Computed values

Bi3Rb2CsTe2SSe3 [Cm]
functional: r2SCAN+D3(BJ)-ATM
one-third of the trace of the high-frequency dielectric tensor: 8.470
long-wavelength index of refraction (isotropic average): 2.910

CuSrBaLiO4 [Pmmm]
functional: GGA-PBEsol
remark: doubtful
one-third of the trace of the high-frequency dielectric tensor: 5.615
long-wavelength index of refraction (isotropic average): 2.370

ordered Zn0.75Cd0.25S0.25Se0.5Te0.25 [P1]
functional: GGA-PBEsol
remark: doubtful
one-third of the trace of the high-frequency dielectric tensor: 7.735
long-wavelength index of refraction (isotropic average): 2.781

ordered CdSiP1.5Sb0.5 [C2], in the Cd2Si2P3As lattice
functional: GGA-PBEsol
remark: doubtful
one-third of the trace of the high-frequency dielectric tensor: 12.67
long-wavelength index of refraction (isotropic average): 3.560

ordered Y2Se0.5S2.5 [P-1]
functional: r²SCAN
one-third of the trace of the high-frequency dielectric tensor: 5.696
long-wavelength index of refraction (isotropic average): 2.387

ZrTl2Cl4IBr [Cm], (001) in-plane biaxial strain of +4.5%, no out-of-plane cell relaxation
functional: GGA-PBEsol
one-third of the trace of the high-frequency dielectric tensor: 4.126
long-wavelength index of refraction (isotropic average): 2.031

WKCsO2F4 [Cm], +3% (001) biaxial strain
functional: GGA-PBEsol
one-third of the trace of the high-frequency dielectric tensor: 2.435
long-wavelength index of refraction (isotropic average): 1.560

thallium hexafluoroarsenate (TlAsF6) [R-3m]
functional: GGA-PBEsol
one-third of the trace of the high-frequency dielectric tensor: 2.407
long-wavelength index of refraction (isotropic average): 1.552
optical birefringence (extraordinary minus ordinary): 0.032